Simulation summary

HgIn₄P₄Se (R3m), with the lattice vectors of HgIn₄P₄S; hybrid DFT (HSE06); calculated min. direct gap: 1.168 eV